Simulation summary

Task: estimate the ωB97M-V//r2SCAN+rVV10 result for the reaction O-CrO2Cl* + H2O → O-CrO2(OH)* + HCl (co-reactant's ligand exchange; following O-H* + CrO2Cl2 → O-CrO2Cl* + HCl; the grafted Cr is bonded to one O of the surface) on α-cristobalite SiO₂(101) with 4.9 Q3 silanols (single Si-OH) per nm² (1.63 nm² cell) (remark: r2SCAN+rVV10 missed its lab check on barriers).
Answer: activation barrier (from the adsorbed state) 0.75 eV, transition-state energy (relative to the separated reactants) 0.14 eV, reverse barrier (from the adsorbed products) 0.29 eV and overall barrier (largest rise from any state to a later one, desorption included) 0.79 eV

Q: What does r2SCAN meta-GGA give for a complex of a substitutional titanium impurity at the gallium site and a substitutional zinc impurity at the gallium site in beta-Ga₂O₃ (charge 0, on the Ga site with 6 O at 1.94 to 2.07 Å) (remark: such values missed their lab check, which had only other elements)?
A: The initial-state Ga 2p binding-energy shift from the perfect crystal (one atom 2.7 Å from the defect's centre) is -0.03 eV, the initial-state Ga 2p binding-energy shift from the perfect crystal (one atom 4.0 Å from the defect's centre) is -0.13 eV, the initial-state Ga 2p binding-energy shift from the perfect crystal (one atom 4.5 Å from the defect's centre) is -0.24 eV and the initial-state Ga 2p binding-energy shift from the perfect crystal (one atom 4.6 Å from the defect's centre) is 0.13 eV.

Task: estimate the r2SCAN ΔSCF on r2SCAN+rVV10 geometries result for a surface Hf atom (bonded to 6 O, and to F of the adsorbate; 1.5 Å below the adsorbate-free surface's top heavy atom) beside reacted MoF6 (split into F5MoO (with O from the slab, on Hf) and F (on Hf)) on OH-terminated m-HfO₂(001) (7.6 bridging OH nm⁻²) (coverage 0.95 per nm²) (remark: its lab check passed, but had no case like this; other products may be lower; less sure for a transition metal in a compound).
Answer: core-level Hf 4f7/2 binding-energy shift (relative to the substrate's own line) 0.56 eV, initial-state part of the Hf 4f7/2 shift (relative to the substrate's own line) 0.36 eV and final-state (screening) part of the Hf 4f7/2 shift (relative to the substrate's own line) 0.20 eV

Q: What does r2SCAN+rVV10 give for SiHMe3 adsorbed on bare θ-TaN(0001), ending in Ta (coverage 1.12 per nm², intact) (remark: the surface is metastable, as it has a lower form; at best metastable, as a reacted form is lower in r2SCAN+rVV10)?
A: The net Bader charge on the adsorbate is -0.27 e and the work function change on adsorption is -1.48 eV.

Task: estimate the HSE06 on r2SCAN geometries result for an O atom (of a hydroxyl; neighbours Ga at 1.92 Å (which has 4 O), In at 2.15 Å (4 O); H at 0.987 Å; 0.99 Å from the defect) at an O vacancy holding two H (charge +2; as one H on metal and a hydroxyl; the missing O was bonded to 3 In and 1 Ga; nearest metals In at 2.0 Å, In at 2.2 Å, Ga at 2.4 Å, In at 2.8 Å and In at 3.8 Å) in amorphous In-Ga oxide (In:Ga = 1:1) (remark: such values missed their lab check; a learned potential made the glass).
Answer: quadrupole coupling C_Q of ¹⁷O 7.53 MHz and field-gradient asymmetry η 0.29

Task: estimate the HSE06 hybrid DFT result for a substitutional hafnium impurity at the aluminum site in wurtzite AlN (P6₃mc, no. 186) (charge 0, spin 1/2, about Cs symmetry, nucleus: Al with 4 N at 1.90 to 1.92 Å, 2.98 Å from the atom with the most spin, mean of 2 alike) (remark: the isotropic part lacks core polarization).
Answer: isotropic ²⁷Al hyperfine coupling a 7.27 MHz and axial ²⁷Al hyperfine coupling b (A∥ = a + 2b) 7.85 MHz

Q: What does HSE06 hybrid DFT give for a substitutional cobalt impurity at the hafnium site in ordered Hf₀.₅Zr₀.₅O₂ (Pc, no. 7) (polar orthorhombic phase, Hf and Zr in alternate (001) planes, charge 0, spin 5/2, about C1 symmetry, nucleus: Zr with 7 O at 2.05 to 2.29 Å, 3.65 Å from the atom with the most spin) (remark: hardly checked against measurements for such a metal; a lower, rearranged state exists; the isotropic part is numerically unsure by about 3 MHz; the isotropic part lacks core polarization)?
A: The isotropic ⁹¹Zr hyperfine coupling a is -2.26 MHz.

Q: What does rev-vdW-DF2//r2SCAN+rVV10 give for the reaction 1/2 S2(g) → S(surface) on S-covered Cu(100) at a coverage of 3.9 S atoms/nm², starting from the clean surface (1.01 nm² cell) (remark: r2SCAN+rVV10 missed its lab check)?
A: The mean reaction energy (from zero up to this coverage) is -2.53 eV and the mean reaction energy (from 1.0 per nm² up to this coverage) is -2.56 eV.

Task: estimate the LAK on r2SCAN geometries result for an O atom (bonded to 3 Ga; 2.63 Å from the defect) at an O vacancy holding one H (charge -1; as H on metal; the missing O was bonded to 2 Ga and 2 Zn; nearest metals Ga at 1.8 Å, Zn at 2.1 Å, Zn at 2.1 Å, Ga at 2.4 Å and Ga at 3.3 Å) in non-crystalline Ga-Zn oxide of metal composition Ga:Zn = 2:1 (remark: such values missed their lab check; a learned potential made the glass; metals trap two of the electrons; includes a lasting rearrangement of the glass).
Answer: quadrupole coupling C_Q of ¹⁷O 5.77 MHz

Task: estimate the r2SCAN+rVV10//rev-vdW-DF2 result for Si₃H₈ adsorbed on Ru/Si-terminated CsCl-type RuSi(110) precovered with 7.2 Cl per nm² (0.97 nm² cell) (remark: the same calculation in rev-vdW-DF2 missed its lab check on clean surfaces; the surface itself rearranges; the layer rearranges into a higher form than its reference, and a lower one may exist; it may split as it lands; an adsorbate has partly split; the clean surface was searched harder than the layer).
Answer: change in adsorption energy from the clean surface (positive if weaker) 2.00 eV

Q: What does r2SCAN molecular dynamics give for one impact of a neutral 35 eV Ar atom on initially bare Si(100), with buckled dimers (p(2×2)), after adding 10.2 Cl per nm² (incident along the normal, aimed at a point 0.1 Å from the middle of the widest gap between the top atoms, on a line that passes 0.29 Å from Cl 1.1 Å below the top and 0.60 Å from Si 3.0 Å below the top, slab at 0 K) (remark: not checked against measurements; one trajectory, not a mean)?
A: The number of the slab's bonds left broken (between the atoms that remain, after relaxing) is 4 and the number of new bonds in the slab (between the atoms that remain, after relaxing) is 4.

Q: What does rev-vdW-DF2 give for the band of the C-C stretch of CH bonded to two C and Ru (mixed with the bend of CH bonded to two C and Ru; the lower in wavenumber of 2 such; 2 modes per cell) at the reacting site after the step O-H* + Ru(EtCp)2 → O-Ru(EtCp)* + EtCpH on hydroxylated α-Al2O3(0001), with 15.3 bridging OH per nm² (1.4 nm² cell) (remark: such values missed their lab check in r2SCAN+rVV10; the product may have lower forms)?
A: The harmonic wavenumber (intensity-weighted mean) is 1355 cm-1.

Q: What does r2SCAN+rVV10 give for the rearranged, fluorinated (10-10) surface of wurtzite ZnO with fluorine on it, after adsorbing 0.7 molecules of HF per square nanometer (1.34 nm² cell) (remark: a rebuilt layer, which a real surface needn't reach)?
A: The shift of the vacuum level from the unmodified surface (against the potential deep in the slab) is -0.03 eV.

Q: What does HSE06 hybrid DFT give for V_O with added S near the a-SiO₂/a-InGaZnO₄ interface (5.6 Å into the amorphous SiO2 from interface 1) (remark: one site in one model; a lower state of another sort isn't counted; includes a wider rearrangement of the stack; not checked against measurements)?
A: The binding energy (positive if bound) relative to a free S atom (charge +2 before and after) is 1.22 eV and the binding energy (positive if bound) relative to a free S atom (Fermi level at the VBM of amorphous InGaZnO4) is 1.22 eV.

Q: What does r2SCAN meta-GGA give for the 14 O atoms (those within 4 Å of the defect) at an O vacancy holding two H (charge 0; as two H on metals; the missing O was bonded to 2 Ga and 1 Zn; nearest metals Ga at 1.8 Å, Ga at 2.1 Å, Zn at 2.1 Å, Ga at 3.5 Å and Zn at 3.7 Å) in non-crystalline Ga-Zn oxide of metal composition Ga:Zn = 1:1 (remark: not checked against measurements; a learned potential made the glass)?
A: The mean initial-state O 1s binding-energy shift (relative to the same atoms without the defect) is 0.03 eV.

Q: What does DFT-LDA give for layered hexagonal (held flat) Al0.75Sc0.25N with Si on 6.25% of the cation sites and compensating vacancies on 2.08% of the cation sites (clamped to the wurtzite phase's (0001) plane at +2% biaxial strain, one quasi-random Al32Sc12Si3N48 cell) (remark: not checked against measurements)?
A: The lattice constant a is 3.258 Å and the lattice constant c is 4.328 Å.

Task: estimate the ωB97M-V//ωB97X-D3(BJ) result for the gas-phase dissociation Zr(NHtBu)(OMe)3 → Zr(NHtBu)(OMe)2 + OCH3 (remark: not checked against measurements).
Answer: bond dissociation energy at 0 K 4.84 eV

Q: What does rev-vdW-DF2 give for triethylgallium adsorbed on clean Pd(111) (coverage 0.95 per nm², intact) (remark: at best metastable, as a reacted form is lower in r2SCAN+rVV10)?
A: The shortest bond from adsorbate Ga to surface Pd is 2.68 Å.

Q: What does rev-vdW-DF2 give for the reaction Ir(EtCp)(CO)2* + O* → Ir(cyclo[C(CHCH3)CHCHCHCH])(CO)2* + OH* on Ir(111) precovered with 7.4 O per nm² (1.61 nm² cell) (remark: this method missed its lab check on clean surfaces' barriers)?
A: The activation barrier from the separately adsorbed reactants is 1.18 eV.

Task: estimate the DD-RSH-CAM result for a substitutional bismuth impurity at the selenium site in ordered GeSe₀.₇₅S₀.₂₅ (P-1, no. 2) (an ordered alloy, on the 2i site with 3 Ge neighbours at a mean 2.57 Å) (remark: spin-orbit coupling matters here, and is left out; may be too deep; a charge may not be stable; this method missed its lab check).
Answer: transition level above valence band (0/-1) 0.49 eV and transition level below conduction band (0/-1) 0.93 eV

Q: What does G0W0@ωB97X-D3(BJ)//ωB97X-D3(BJ) give for gaseous Mo(MeCp)(NO) (name: (methylcyclopentadienyl)(nitrosyl)molybdenum) (remark: not checked against measurements; a ground state's spin is unsure)?
A: The binding energy of occupied level 1 (counted from the highest, with levels of like energy grouped) is 6.5 eV, the binding energy of occupied level 2 (counted from the highest, with levels of like energy grouped) is 7.3 eV, the binding energy of occupied level 3 (counted from the highest, with levels of like energy grouped) is 7.6 eV, the binding energy of occupied level 4 (counted from the highest, with levels of like energy grouped) is 7.7 eV, the binding energy of occupied level 5 (counted from the highest, with levels of like energy grouped) is 7.9 eV and the binding energy of occupied level 6 (counted from the highest, with levels of like energy grouped) is 9.2 eV.

Q: What does r2SCAN+rVV10 give for a loss peak (mostly the O-H stretch of weakly hydrogen-bonded OH bonded to two Zn; the lower in wavenumber of 2 such) in the infrared difference spectrum (after less before, reacting groups only, field normal to the surface, 20 cm-1 line width) of the step O-MoO2Cl* + H2O → O-MoO2(OH)* + HCl (earlier: MoO2Cl2 binds at O-H and loses Cl as HCl) on amorphous InGaZnO₄ slab bearing 6.9 OH per square nanometer of surface (1.2 nm² cell) (remark: not checked against measurements; one small patch, and a learned potential made the glass; the product may have lower forms)?
A: The infrared intensity lost (per cell, as that of one line of the same height) is 4.2 km/mol.

Task: estimate the DD-PBE0 on HSE06 geometries result for a complex of a boron antisite on the nitrogen site and a substitutional carbon impurity at the nitrogen site in h-BN (P6₃/mmc, no. 194) (at the measured lattice, charge 0, spin 1/2, about C1 symmetry, nucleus: B with 2 N at 1.45 to 1.48 Å and 1 C at 1.61 Å, 3.36 Å from the atom with the most spin).
Answer: isotropic ¹¹B hyperfine coupling a 31.5 MHz, axial ¹¹B hyperfine coupling b (A∥ = a + 2b) 3.72 MHz, quadrupole coupling eQVzz/h of ¹¹B 3.55 MHz and net spin on the atom (in its Voronoi cell) 0.039 electrons

Task: estimate the r2SCAN meta-GGA result for an O atom (bonded to 1 In and 2 Ga; 2.71 Å from the defect) at interstitial H (charge -1; as H on metal; nearest metals Ga at 1.7 Å, Ga at 1.9 Å, In at 3.3 Å, Ga at 3.4 Å and Ga at 3.4 Å) in non-crystalline In-Ga oxide of metal composition In:Ga = 1:2 (remark: not checked against measurements; a learned potential made the glass; usually not the lowest form at this charge; without the cell's charged background, about 0.2 eV higher per unit of positive charge; with the core hole its sign may differ).
Answer: initial-state O 1s binding-energy shift (relative to its element's mean in the defect-free film) -0.19 eV and initial-state O 1s binding-energy shift (relative to the same atom without the defect) -0.04 eV

Q: What does RPBE give for B diffusion along the Σ7 (21-30)[0001] symmetric tilt grain boundary in hcp Ru (remark: the same calculation in r2SCAN missed its lab check)?
A: The migration barrier of the interstitial B (along [0001]) is 1.06 eV and the migration barrier of the interstitial B (along [4-510]) is 2.12 eV.

Task: estimate the r2SCAN meta-GGA result for Mn substituting for Ni at the Σ5 (210)[001] symmetric tilt grain boundary in NiAl with the CsCl structure (substituting for Ni 0.3 Å from the boundary plane, one solute atom per 0.73 nm²) (remark: not checked against measurements).
Answer: segregation energy from a substitutional site in bulk NiAl (negative if bound) -0.54 eV

Task: estimate the ωB97M-V/C-PCM//B3LYP-D4 result for the oxidation of the Ge-Ge bond in the GeH(OH)₂-GeH₃ cluster (a model for germanium) by H₂O₂ in the presence of HCl in aqueous medium (3 further explicit waters, etchant at 1 mol/L, its parts already together, multistep oxidation) (remark: this method missed its lab check; the change with temperature is unreliable; B3LYP-D4 and ωB97M-V disagree, so the saddle may be misplaced; probably too high, as this functional overestimates saddles with a long O-O bond; ωB97M-V's barriers for Ge and SiGe are far above those from measured etch rates).
Answer: log10 of the Eyring rate per bond in s⁻¹ (80 °C, 1 mol/L of preassociated etchant) -9.5

Q: What does optB88-vdW//rev-vdW-DF2 give for the reaction SiH4* + F* → SiH3* + HF* on Si-terminated Mo5Si3(110) (remark: the same calculation in rev-vdW-DF2 missed its lab check; only an estimate, as no saddle converged)?
A: The activation barrier from the separately adsorbed reactants is 1.43 eV.

Q: What does r2SCAN on HSE06 geometries give for a complex of a substitutional magnesium impurity at the zirconium site and a substitutional nitrogen impurity at the oxygen site in m-ZrO₂ (charge +2, spin 1/2, on the O site with 3 Zr at a mean 2.09 Å, about C1 symmetry, nucleus: Zr with 7 O at 2.09 to 2.28 Å, 3.31 Å from the atom with the most spin) (remark: the isotropic part is numerically unsure by about 3 MHz; the isotropic part lacks core polarization; in a test radical the isotropic part was over 25% off the all-electron value)?
A: The isotropic ⁹¹Zr hyperfine coupling a is -16.5 MHz.

Q: What does DD-r2SCAN give for C on As's site next to a vacancy of Ga in zinc-blende GaAs (F-43m) (net spin 1 μB at charge -1 and 2 μB at charge -2, in a metastable form at charge -1) (remark: may be a broken-symmetry spin state; the pair isn't bound at some charges)?
A: The transition level above valence band (-1/-2) is 0.37 eV and the transition level below conduction band (-1/-2) is 0.98 eV.

Q: What does r2SCAN+rVV10 on rev-vdW-DF2 geometries give for an ordered monolayer of the phosphonic acid C6H2F5O3P (R-PO(OH)2 → RPO3H* + H*, R = pentafluorophenyl, H* on a surface anion) on bare rutile SnO₂(110) (3.11 molecules per nm², 2 per cell) (remark: not checked against measurements; sensitive to the slab's thickness; protons moved, so the layer isn't quite the equation's product)?
A: The reaction energy per molecule (from the uncoated surface and the gas, negative if favourable) is -4.01 eV.

Q: What does r2SCAN meta-GGA give for a Zn atom (bonded to 5 O; to 4 O without the defect; 3.38 Å from the defect) at an O vacancy holding one H (charge -1; as H on metal; the missing O was bonded to 1 In, 2 Ga and 1 Zn; nearest metals Ga at 1.8 Å, Ga at 2.2 Å, In at 2.5 Å, Ga at 3.0 Å and Zn at 3.2 Å) in amorphous indium gallium zinc oxide with an atomic ratio of In:Ga:Zn = 3:2:1 (remark: not checked against measurements; a learned potential made the glass; it may ionize in a larger cell; metals trap two of the electrons, and in HSE06 such forms are almost never as stable as charge +1; includes a lasting rearrangement of the glass; without the cell's charged background, about 0.2 eV higher per unit of positive charge; with the core hole its sign may differ)?
A: The initial-state Zn 1s binding-energy shift (relative to its element's mean in the defect-free film) is -0.55 eV and the initial-state Zn 1s binding-energy shift (relative to the same atom without the defect) is -0.76 eV.